DFT results

* freestanding Hf0.5Zr0.5O2 membrane with (101) faces and 8 cation layers, derived from the tetragonal P42/nmc polymorph, hkl for a 3.6 × 3.6 × 5.2 Å cell, Hf/Zr planes alternating, 4 × (O → 2 F) per face per 45 Å²: r²SCAN+rVV10 (remark: not checked against measurements; it may have no barrier to the lower form; only metastable) surface energy (mean of both faces, relative to the crystal and free HF and H2O at 0 K) -1.00 J/m², energy relative to the bulk monoclinic (P21/c) phase and free HF and H2O at 0 K -81.1 meV per cation, energy above the lowest structure found for this film 36 meV per cation, magnitude of the difference between its faces' vacuum levels 0.10 eV, change in ionisation energy from the bare film (from the bulk band edge, mean of both faces) 0.66 eV
* vacuum-separated HfO2 (100) slab containing 5 cation planes and constructed from the nonpolar orthorhombic structure (space group Pbcn), indexing cell: 4.9 × 5.7 × 5.2 Å, adsorbates: none: one-shot HSE06 on r²SCAN+rVV10 orbitals and geometries (remark: not checked against measurements; it may have no barrier to the lower form; only metastable) surface energy (mean of both faces) 1.95 J/m², energy relative to the bulk monoclinic (P21/c) phase 788.1 meV per cation
* free-standing rutile (P42/mnm) GeO2(001) slab with 10 cation layers, 2×2 surface unit cell, area 78 Å², H2O adsorbed on both sides, 8 on each: one-shot HSE06 on r²SCAN+rVV10 orbitals and geometries (remark: the same calculation in r2SCAN+rVV10 missed its lab check) surface energy (mean of both faces, relative to the crystal and free H2O at 0 K) -0.20 J/m², energy change from the bare film (per H2O taken up, negative if favorable) -1.442 eV
* free-standing (211) slab of antipolar orthorhombic (Pbca) ZrO2 with 5 cation layers, 4 O replaced with 4 NH per face per 91 Å² surface unit cell, indices based on a 10.1 × 5.3 × 5.1 Å unit cell: LDA on r²SCAN+rVV10 geometries (remark: not checked against measurements) surface energy (mean of both faces, relative to the crystal and free NH3 and H2O at 0 K) 2.13 J/m², energy relative to the bulk monoclinic (P21/c) phase and free NH3 and H2O at 0 K 631.9 meV per cation, energy of the crystal that it was cut from relative to the bulk monoclinic (P21/c) phase 26.4 meV per cation, energy change from the bare film (per O replaced by NH, taking up NH3 and giving off H2O, negative if favorable) 0.989 eV